* oxygen vacancy in low-density amorphous InGaZnO₄ (5.53 g/cm³), Δμ = 0 relative to ½O₂, EF = CBM, sample 6 with 168 atoms: DFT (r2SCAN) (remark: a learned potential made the glass; not checked against measurements; corrected for the glass's own relaxation) formation energy of the energetically most favourable site, charge +2 2.22 eV